Compound & Symmetry & System & Theory & Remark & Result \\
\hline
TiNbO4 & Cmmm & - & DFT (PBE) & doubtful & density of states within about 0.4 eV of the Fermi level 0.487 states/eV per atom \\
W$_2$AlN & P6$_3$/mmc & (10$\bar{1}$0)-oriented surface, 12.3 Å film & DFT (PBEsol) & - & calculated band gap 0.00 eV \\
MnVAlB$_2$ & C2/m & - & r2SCAN meta-GGA & - & energy of formation -0.50 eV per atom \\
LaSi$_2$TaO$_8$ & I$\bar{4}$m2 & (100)-oriented surface, 3.4 Å film & MACE-MPA-0 (machine-learned potential) & - & surface energy 0.78 J/m² \\